Computed values

| Compound | Symmetry | Case | Method | Result |
|---|---|---|---|---|
| ullmannite-type IrSbSe | - | - | revM11 | calculated band gap 6.79 eV |
| tetragonal Mg$_4$La$_5$Al | No. 123 | (110)-oriented surface, 5.5 Å thick film | r2SCAN+SOC | workfunction 2.95 eV |